WC gives sodium on the calcium site (NaCa) in CaRhAl₅ in P4/mmm (1 in every 4 substituted) (remark: doubtful) a DOS near E_F (about ±0.4 eV) of 0.368 states/eV per atom.